Simulation summary

DFT (r2SCAN) gives MoIr2 (Pmmn) a shear modulus of 189 GPa and a Young's modulus of 479 GPa.
DFT (r2SCAN) gives Cs3AuSi4 (Pmmn) a shear modulus of 11 GPa and a Young's modulus of 27 GPa.
DFT (r2SCAN) predicts that Li2TiMoO6 (R3) has a shear modulus of 56 GPa and a Young's modulus of 144 GPa.
r²SCAN+rVV10 predicts that K2In2TeS3 (C2/c) has a shear modulus of 9 GPa and a Young's modulus of 25 GPa.